Simulation summary

HfZrSTeSe2 [Pm], -1.5% biaxial strain in the (100) plane by SCAN+rVV10 → electronic density of states near the Fermi level (within about 0.2 eV) 0.086 states/eV per atom